Simulation summary

hafnon (hafnium(IV) silicate), Co on the Hf site, spin-polarized, total moment 4 μB at charge state -1 and 3 μB at charge state -2 by HSE06 + one-dimensional multiphonon theory (remark: a real capture probably passes through an excited state; from an extrapolated curve; other routes probably dominate; depends on where the coupling is taken; such values missed their lab check badly, and real capture can be far faster) → direct nonradiative multiphonon hole capture cross section at T = 300 K, initial charge state -2 2e-19 cm², direct nonradiative multiphonon hole capture cross section at T = 150 K, initial charge state -2 8.2e-20 cm², direct nonradiative multiphonon hole capture cross section at T = 450 K, initial charge state -2 8.3e-19 cm², Cp (300 K, direct multiphonon capture, defect charge q = -2 before capture) 1.3e-12 cm³/s, Ea(σp) near 300 K, q = -2 before capture 0.07 eV
H interstitial in an amorphous In-W mixed oxide (In:W = 5:1 by moles of metal), 165-atom supercell, sample 1 by HSE06 (relaxed in HSE06) + transition-state theory with r²SCAN prefactors (remark: a learned potential made the glass; the activation energy is too high, to judge by measurements on In-Ga-Zn oxides) → activation energy for defect diffusion (charge +1, 100–400 °C) 1.32 eV, log10 of the Arrhenius prefactor of the diffusivity in cm²/s for charge +1 between 100 and 400 °C -1.2
1.4×10²¹ cm⁻³ Zn-doped GaAlAs₂ (P-4m2 host, Al-site dopant fraction 12.5%), periodically doped ordered alloy, neutral impurities, r2SCAN cell parameters from before doping, excluding SOC by TASK on r²SCAN geometries (remark: not checked against measurements) → no. of itinerant holes per dopant atom 1
orthorhombic iridium monosilicide (IrSi) [Pnma, #62], Ge hopping between interstitial positions, lattice parameters b < a < c by r²SCAN → QTAIM (Bader) net atomic charge of Ge at the saddle point 0.32 e, Ge magnetic moment at the saddle point 0 μ_B, V_rel (saddle point) 19.2 Å^3, d_min(Ge-Si) at the TS 2.33 Å, d_min(Ge-Ir) at the TS 2.44 Å
an O vacancy in amorphous InGaZnO4 (cooled at 270 K/ps) by HISS (remark: a learned potential made the glass; not checked against measurements) → inter-sample standard deviation of the +2/0 thermodynamic charge transition level, between the lowest-energy sites of each charge state 0.22 eV
a shorted capacitor of wurtzite AlN (0001) between Ru(0001) electrodes, 8 cation planes thick, hcp Ru strained to fit the film, abrupt single-domain model, with 1/3 N added for each outermost cation at its top interface, at the top electrode by LDA on r²SCAN+rVV10 geometries (remark: the same calculation in r2SCAN+rVV10 missed its lab check; includes any change in the interface's bonding) → ΔΦB for electrons (P away from electrode − P toward electrode) -0.45 eV
MgCp2 adsorbed on fluorinated wurtzite ZnO(10-10), with 11.9 F per nm², coverage 0.75 per nm², reacted: split into MgC5H5 (on F and O) and C5H5 (on Zn), 5 Mg-C bonds opened by r²SCAN+rVV10 (remark: not checked against measurements; the surface is metastable, as it has a lower form; other products may be lower) → reactive chemisorption energy, gas-phase reference (negative = exothermic) -2.64 eV
wurtzite BeO [P63mc], B on Be's site next to interstitial H, charge 0 by r²SCAN (remark: such values missed their lab check) → initial-state O 1s core-level shift ΔEB with respect to the perfect crystal for the atom at 1.6 Å from the defect centre 0.96 eV, initial-state contribution to the O 1s XPS binding-energy shift from the pristine crystal, averaged over 2 atoms 1.7 Å from the defect centre 0.86 eV, initial-state O 1s ΔBE referenced to the defect-free host (1 atom, distance to defect center 2.3 Å, algebraic minimum over 2 nonequivalent sites at that distance) -0.09 eV, oxygen 1s initial-state chemical shift in binding energy, referenced to the perfect lattice and averaged over the 2 atoms in the higher-valued of 2 distinct sets lying 2.3 Å from the centre of the defect 0.06 eV, initial-state O 1s core-level shift ΔEB with respect to the perfect crystal for the atom at 3.0 Å from the defect centre -1.36 eV